Simulation summary

r2SCAN+U predicts that rhombohedral SnCoF6 [R-3] has a magnetic moment of 0.0 Bohr magnetons per atom.